Simulation summary

4H-SiC (P63mc), P63mc before relaxation by PBE (remark: doubtful: it includes the strain energy of another functional's geometry) => ΔE relative to Cm -267.9 meV/atom
MgZnO2 (R-3m) by r2SCAN (remark: doubtful: it includes the strain energy of another functional's geometry) => ΔE relative to Cm -11.37 meV/atom
ilmenite-type SnZnO3 (R-3) by rigid-ion Morse (force field) => ΔE relative to Cm -160.4 meV/atom
ilmenite SnCdO3 (R-3) by PBEsol => ΔE relative to Cm -116.7 meV/atom
cubic SiSn (F-43m) by LDA => ΔE relative to Cm 25.64 meV/atom
rhombohedral SnPbS2 (R-3m) by PBEsol (remark: doubtful: it includes the strain energy of another functional's geometry) => ΔE relative to Cm 0.20 meV/atom
2H-SiGe by LAK (remark: doubtful: it includes the strain energy of another functional's geometry) => ΔE relative to Cm 31.43 meV/atom